With r2SCAN-L, we obtain for CsRbPb$_{2}$Br$_{6}$ in Pmn2$_{1}$ (remark: doubtful: it includes the strain energy of another functional's geometry) a formation energy of -1.56 eV per atom.